We ran LDA on Pb at the Mg position (Pb_{Mg}) in tetragonal In₂Mg (I4/mmm, no. 139) (1/9 substitution) (remark: doubtful: it includes the strain energy of another functional's geometry) and found that its ΔE_sub is 0.35 eV.

We ran r2SCAN on Ga at the B position (Ga_{B}) (site 1 of 3) in orthorhombic B₄Mo₂NbV (Amm2, no. 38) (1/12 substitution) (remark: doubtful: two programs disagree under PBEsol) and found that its ΔE_sub is 2.94 eV.

When orthorhombic Ba₃Bi₂LiNa₂Sb (Amm2, no. 38) is calculated with WC, the average electron effective mass is 0.15 m_e.

When tetragonal At₆Rb₂Te (I4/m, no. 87) is calculated with r2SCAN, the calculated max. energy gap near E_F is 1.289 eV and the calculated energy of the lowest unoccupied state relative to the highest occupied state is 1.289 eV.